First-principles data

A substitutional chlorine impurity at the phosphorus site (Cl(P)) in zinc-blende gallium phosphide [F-43m] (most stable geometry for each charge state) was studied in DFT-HSE06 (remark: not checked against measurements), where its relaxation volume in charge state 0 equals 4.9 Å3, its (dE_f/dε_∥)_min over orientations, (001) biaxial strain, tension positive, q = 0 equals -103 meV/%, its biaxial strain coefficient of the defect formation energy ((001) plane, tensile positive), highest value over all orientations, charge state 0 equals 113 meV/%, its rate of change of the formation energy with uniaxial-stress tensile strain along [110], q = 0, lowest value over orientations equals -50 meV/% and its strain derivative of the defect formation energy for uniaxial stress along [110] (tensile strain positive), charge state 0, maximum over defect orientations equals 123 meV/%.

Within LAK, orthorhombic Ba2Cu3P4 [Ibam] (r2SCAN-optimized geometry with lattice parameters c < a < b) is found to have a ballistic conductance per unit area across the (111) plane of 0.263 ×10¹⁵ S/m².

Within scalar-relativistic CCSD(T), an isolated neutral Sc–Ga atom pair (lowest state found, referenced to the free atoms) (remark: not checked against measurements) is found to have an interatomic potential at 0.5 Å of 1166.9 eV, an interatomic potential at 0.6 Å of 623.1 eV, an interatomic potential at 0.7 Å of 363.7 eV, an interatomic potential at 0.8 Å of 228.0 eV, an interatomic potential at 0.9 Å of 148.6 eV and an interatomic potential at 1 Å of 98.26 eV.

Within DFT-r2SCAN, an O vacancy holding one H (charge 0; as H on metal; the missing O was bonded to 2 Ga and 2 Zn; nearest metals Zn at 1.9 Å, Ga at 2.1 Å, Ga at 2.1 Å, Zn at 2.3 Å and Zn at 3.2 Å) in a-GaZnO (Ga:Zn = 1:1) (remark: not checked against measurements; a learned potential made the glass; this form is never the stable one in HSE06) is found to have a square root of the second central moment of the full EPR spectrum due to In, Ga and H hyperfine interactions of 15.9 mT, an rms width of the whole ESR spectrum from In, Ga and H hyperfine coupling with the dominant nucleus omitted of 2.1 mT and a spin participation ratio (as a fraction of a cell of about 160 atoms) of 0.042.

A Si atom (in Cl4Si2; bonded to 2 Cl and Si, and to O of the surface) of reacted Si2Cl6 (split into Cl4Si2 (on O and Ru) and 2 × Cl (on Ru)) on Ru(0001)-p(2×2)-O (θ = 1/4, hcp sites) (at a coverage of 0.99/nm²) was studied in RPBE ΔSCF on r²SCAN+rVV10 geometries (remark: its lab check passed, but had no case like this; other products may be lower), where its binding energy Eb of the silicon 2p3/2 level with respect to the Fermi energy after calibration to one experimental line equals 101.31 eV.

The reaction HfCp2Cl2 → Hf(C5H5)2Cl* + Cl* (HfCp2Cl2 = dichlorobis(cyclopentadienyl)hafnium) on clean (110) surface of molybdenum (1.12 nm² periodic slab model) was studied in r²SCAN+rVV10 (remark: not checked against measurements), where its reaction energy from the separated reactants to the adsorbed products equals -2.58 eV.

cyclo[C(CHCH2)CHCHCHCH]* → cyclo[C(CHCH)CHCHCHCH]* + H* on Rh(211) was studied in rev-vdW-DF2 (remark: this method missed its lab check), where its reaction barrier measured from the adsorbed reactant equals 0.75 eV.

An In atom (bonded to 5 O; 3.29 Å from the defect) at interstitial H (charge +1; as a hydroxyl; nearest metals Ga at 2.4 Å, In at 2.7 Å, Ga at 2.8 Å, In at 2.9 Å and In at 3.1 Å) in a-InGaO (In:Ga = 1:1) was studied in DFT-r2SCAN (remark: such values missed their lab check, which had only other elements; a learned potential made the glass; includes a lasting rearrangement of the glass), where its ¹¹⁵In quadrupolar coupling constant C_Q equals 162 MHz and its electric field gradient asymmetry parameter equals 0.66.

a free-standing (011) film of 4 cation layers cut from polar orthorhombic (Pca21) ZrO2 (polar axis c, with 1 × (F⁻ added on the positive face and O replaced by F on the negative face) per 38 Å² cell) was studied in HSE06 on r²SCAN+rVV10 geometries (remark: not checked against measurements), where its surface energy σ (mean of both faces, relative to the crystal and free HF and H2O at 0 K) equals 0.72 J/m², its formation energy relative to bulk monoclinic P21/c and gas-phase HF and H2O at 0 K equals 490.0 meV per cation, its bulk energy difference ΔE, parent phase minus monoclinic (P21/c) phase equals 62.7 meV per cation and its ΔE_vac (P+ surface minus P− surface) equals 1.92 eV.

an unsupported (0001) nanosheet of 4 cation layers taken from the wurtzite polymorph of ZnO (P6_3mc) (2×2 slab, positive and negative faces covered with OH⁻ and H⁺, respectively, at 2 per 36 Å² each) was studied in r²SCAN+rVV10 (remark: not checked against measurements), where its average cation Bader charge in cation layer 1 (counted from the positive polar surface) equals 1.29 e, its average cation Bader charge in cation layer 2 (counted from the positive polar surface) equals 1.27 e, its average cation Bader charge in cation layer 3 (counted from the positive polar surface) equals 1.27 e and its average cation Bader charge in cation layer 4 (counted from the positive polar surface) equals 1.26 e.

Within r²SCAN-D4//ωB97X-D3(BJ), the gas-phase dissociative ionization e⁻ + AlMe3(CO) → AlMe2(CO) + CH3⁺ + 2 e⁻ (remark: not checked against measurements) is found to have a 0 K thermochemical threshold energy of 12.76 eV.

the gas-phase abstraction Ru(dmpd)2 + H → Ru(CH3C(CH2)CHC(CH2)CH2)(dmpd) + H2 (dmpd: 2,4-dimethylpentadienyl) was studied in transition-state theory with Eckart tunneling on r²SCAN-D4//ωB97X-D3(BJ) (remark: not checked against measurements), where its common logarithm of the high-pressure limiting rate coefficient in cm³ molecule⁻¹ s⁻¹ at 100 °C equals -11.1, its common logarithm of the high-pressure limiting rate coefficient in cm³ molecule⁻¹ s⁻¹ at 200 °C equals -11.0, its common logarithm of the high-pressure limiting rate coefficient in cm³ molecule⁻¹ s⁻¹ at 300 °C equals -10.9 and its common logarithm of the high-pressure limiting rate coefficient in cm³ molecule⁻¹ s⁻¹ at 400 °C equals -10.8.

Within r²SCAN+rVV10 on rev-vdW-DF2 geometries, an ordered monolayer of the phosphonic acid C10H6F17O3P (R-PO(OH)2 → RPO3* + H2, R = 1H,1H,2H,2H-perfluorodecyl) on pristine (111) facet of Cu (remark: not checked against measurements; a small difference, which magnifies errors) is found to have a differential reaction energy per molecule from 2.60 to 3.04 molecules/nm² (negative = favorable) of -2.8 eV and a differential reaction energy per molecule from 3.04 to 3.64 molecules/nm² (negative = favorable) of -2.5 eV.

oxygen interstitial in a-In2O3 (mean over sites, Fermi level at the conduction band minimum, against ½O2) was studied in HSE06 (relaxed in HSE06) (remark: a learned potential made the glass; not checked against measurements, and a related check on crystals missed), where its ΔEf (charge 0) equals 0.85 eV, its ΔEf (charge -1) equals 0.73 eV and its ΔEf (charge -2) equals -0.10 eV.

an isolated neutral Li–Cd atom pair (lowest state found, referenced to the free atoms) was studied in scalar-relativistic PBE0 (remark: not checked against measurements), where its interatomic potential at 1.4 Å equals 7.602 eV, its interatomic potential at 1.5 Å equals 5.554 eV, its interatomic potential at 1.6 Å equals 4.092 eV, its interatomic potential at 1.8 Å equals 2.269 eV, its interatomic potential at 2 Å equals 1.125 eV and its interatomic potential at 2.2 Å equals 0.460 eV.

Within r²SCAN+rVV10, a gain peak (mostly the O-H stretch of weakly hydrogen-bonded OH bonded to two Al) in the infrared difference spectrum (after less before, reacting groups only, field normal to the surface, 20 cm-1 line width) of the step O-H* + SiMe3Cl → O-SiMe3* + HCl on hydroxylated α-Al2O3(0001) surface with 15.3 bridging OH groups per nm² (slab model with a cell area of 1.4 nm²) (remark: such values missed their lab check in r2SCAN+rVV10; the product may have lower forms) is found to have a harm. freq. of 3845 1/cm.

An O atom (in ClMoO2; bonded to Mo; accepting an H bond from O; one of 2 alike) of the adsorbed product of the step O-H* + MoO2Cl2 → O-MoO2Cl* + HCl on 4H-SiC(0001), with one OH on each top Si atom (coverage 1.02 per nm²) was studied in HSE06 ΔSCF on r²SCAN+rVV10 geometries (remark: not checked against measurements; an idealized termination; the product may have lower forms; less sure, as electrons probably drifted into a level that the hole pulls down), where its O 1s XPS chemical shift referenced to the O atom bonded to Mo in the free MoO2Cl2 molecule equals -3.00 eV.

solid Au(C9H18N2)(hmds) (C9H18N2 has SMILES CC(C)N1[C-]=[N+](C(C)C)CC1) (molecular crystal, space group C2/c, 2 formula units per primitive cell) was studied in rev-vdW-DF2, where its density ρ equals 1.622 g/cm^3 and its lattice constant along the unique axis equals 12.426 Å.

Th at the Σ11 (113)[1-10] symmetric tilt grain boundary of fcc Ir (solute coverage of one atom per 0.86 nm²) was studied in RPBE (remark: the same calculation in r2SCAN missed its lab check), where its E_seg at the most favorable segregation site, relative to a substitutional site in bulk Ir (negative if bound) equals -1.09 eV.

Within r²SCAN+rVV10 on r²SCAN geometries, an extra La atom in organosilicate glass (SiCOH) whose bridges are one-quarter CH2 (charge state q = +1, arithmetic mean over cells) (remark: not checked against measurements; the glass is a bond-switching model; a lower path may be missing; a saddle is unconfirmed) is found to have a barrier for 10 Å migration out of its deepest site of 2.70 eV.

Within vdW-DF2, BH3 on clean NiAl(110) (adsorbed as the whole molecule, 1.08 per square nanometre) (remark: the same calculation in r2SCAN+rVV10 missed its lab check; counts from the monomer, though the vapour can be largely dimers) is found to have an adsorption energy, defined as E(adsorbate/surface) − E(surface) − E(free adsorbate) of -0.75 eV.

Within DFT-HSE06, Hf0.5Zr0.5O2:(Gd,Nb) in the polar Pca2₁ phase, on 12.5% and 12.5% of cation sites respectively (fully relaxed (zero stress), one Hf12Zr12Gd4Nb4O64 SQS realization, single ferroelectric domain, Voigt axes 1 ∥ long lattice vector and 3 ∥ P counted from fluorite) (remark: not checked against measurements; uncertain, as one strain is very soft) is found to have a d33 of -4.3 pm/V, a d31 of -19.1 pm/V, a d32 of -2.8 pm/V, a d15 of -9.8 pm/V and a d24 of 8.7 pm/V.

Within transition-state theory on rev-vdW-DF2//r²SCAN+rVV10, MoO2Cl2 adsorbed on a full inhibitor layer of thiophene (bound by thiophene → C4H3S* + ½ H2; 3.9 per nm²) on TiN(100) (clean surface) (1.78 nm² periodic slab, gas held at 10 Pa) (remark: not checked against measurements; its electronic state is in doubt; with estimated vibrations) is found to have a log10 of the fractional coverage of physisorbed or chemisorbed intact molecules in equilibrium with the gas at 400 °C, not counting reactions of -5.5.

the (-111) surface of monoclinic HfO2, bare at first, then loaded with 6.9 HBr per nm² (in-plane supercell area: 1.31 nm2) was studied in HSE06//r²SCAN+rVV10 (remark: a rebuilt layer, which a real surface needn't reach), where its highest occupied state of the slab's upper half relative to the vacuum level equals -7.76 eV and its LUMO level of the upper half of the slab relative to vacuum equals -3.33 eV.

Within r²SCAN+rVV10, an O atom (in CH3O; bonded to C, and to Si of the surface; accepting an H bond from O) of reacted Hf(OMe)4 (split into C3H9HfO3 (on O and Si) and CH3O (on Si)) on dried amorphous SiO2, with strained, exposed Si and 1.4 free OH per nm² (coverage 0.69 per nm²) (remark: one small patch, and a learned potential made the glass; the surface is metastable, as it has a lower form; other products may be lower) is found to have an oxygen–carbon bond length of 1.44 Å, a distance from adsorbate O to the bonded surface Si atom of 1.63 Å, a d(H···A) of the H-bond accepted from O of 1.97 Å and a height relative to the topmost heavy atom of the surface before adsorption of -0.4 Å.

An O atom (bonded to 3 Ga; 2.99 Å from the defect) at interstitial H (charge -1; as H on metal; nearest metals Zn at 1.6 Å, Ga at 2.0 Å, Zn at 3.0 Å, Zn at 3.1 Å and In at 3.2 Å) in a-InGaZnO4 at a low density of 5.53 g/cm³ was studied in DFT-r2SCAN (remark: not checked against measurements; a learned potential made the glass; usually not the lowest form at this charge; without the cell's charged background, about 0.2 eV higher per unit of positive charge; with the core hole its sign may differ), where its O 1s XPS binding energy shift (initial-state approximation) referenced to the mean of all O sites in the defect-free film equals -0.04 eV and its initial-state O 1s core-level shift (CLS) from the same atom's binding energy in the pristine structure equals -0.19 eV.

Within DFT-HSE06, Ge_In-H complex near the a-HfO2/a-In2O3 interface (depth in a-In2O3 = 3.1 Å, relative to interface 1) (remark: one site in one model) is found to have a total spin magnetization in charge state +4 of 0.00 μ_B.

gaseous W(CO)5(PH3) (name: pentacarbonyl(phosphine)tungsten) was studied in binary-encounter-Bethe (BEB) theory on Hartree-Fock orbitals with an ωB97M-V threshold (remark: not checked against measurements; its ionization threshold is unsure; Hartree-Fock's electronic state may differ from DFT's), where its total electron impact ionisation cross-section at 50 eV equals 20.6 Å², its total electron impact ionisation cross-section at 70 eV equals 22.4 Å², its total electron impact ionisation cross-section at 100 eV equals 22.4 Å², its total electron impact ionisation cross-section at 200 eV equals 18.5 Å², its total electron impact ionisation cross-section at 500 eV equals 11.3 Å² and its total electron impact ionisation cross-section at 1000 eV equals 6.93 Å².

Within LAK on r²SCAN geometries, an O atom (bonded to 1 Ga and 2 Zn; 3.19 Å from the defect) at an O vacancy (charge +2; the missing O was bonded to 1 Ga and 3 Zn; nearest metals Zn at 2.1 Å, Zn at 2.2 Å, Zn at 2.3 Å, Ga at 2.4 Å and Zn at 3.5 Å) in a-GaZnO (Ga:Zn = 1:5) (remark: such values missed their lab check; a learned potential made the glass; includes a lasting rearrangement of the glass) is found to have a NQCC C_Q for ¹⁷O of 4.45 MHz.

The reaction N-Hf(NEtMe)3* + NH3 + NH3 → N-Hf(NH2)(NEtMe)2* + HNEtMe + NH3 (co-reactant's ligand exchange; following N-H* + Hf(NEtMe)4 → N-Hf(NEtMe)3* + HNEtMe; the grafted Hf is bonded to one NH and one NH2 of the surface) on (0001) surface of β-Si3N4 covered by 6.0 NH2 and 6.0 NH per nm² (1.50 nm² simulation cell) was studied in r²SCAN+rVV10, where its difference in zero-point energy between the transition state and the adsorbed state equals -0.18 eV, its zero-point energy correction to the transition-state energy relative to the separated reactants equals 0.03 eV, its zero-point correction to the co-adsorption energy of both molecules before reaction equals 0.21 eV and its change in the reaction energy on including ZPE, for separated reactants going to separated products equals 0.08 eV.

A substitutional platinum impurity at the tin site (Pt(Sn)) in rutile tin dioxide (charge 0, atom: Sn with 6 O at 2.05 to 2.07 Å, 3.2 Å from the defect) was studied in HSE06 ΔSCF on r²SCAN geometries (remark: such values missed their lab check, which had only other elements), where its Sn 3d binding energy shift with respect to the pristine bulk equals -0.08 eV.

the reaction P2* → 2 P* on Si-terminated MnP-type RhSi(011) (axes b < a < c) was studied in optB88-vdW//rev-vdW-DF2 (remark: not checked against measurements), where its reaction energy relative to isolated adsorbed species, without coadsorbate interactions equals -0.05 eV.